At the DFT-r2SCAN level, the (103) surface plane of Y-Ag-Cd compound Y2AgCd [P4/mmm, #123] shows a work function Φ of 3.4 eV.

According to DFT-r2SCAN, the (011) surface plane of La-Ir-Cu compound La2IrCu3 [Pmmn, #59] has a work function Φ of 3.2 eV.